At the r2SCAN+rVV10 level, W(CO)6 adsorbed on Ir(111), with a quarter layer of O in fcc hollows (2×2) (coverage 0.98 per nm², intact) (remark: at best metastable, as a reacted form is lower in r2SCAN+rVV10) shows a slab deformation energy of 0.01 eV, a distortion energy of the adsorbate, E_dist,ads of 0.04 eV, a ΔE_int of the deformed adsorbate and slab of -0.90 eV and a dispersion component of the adsorption energy from the nonlocal correlation functional of -0.65 eV.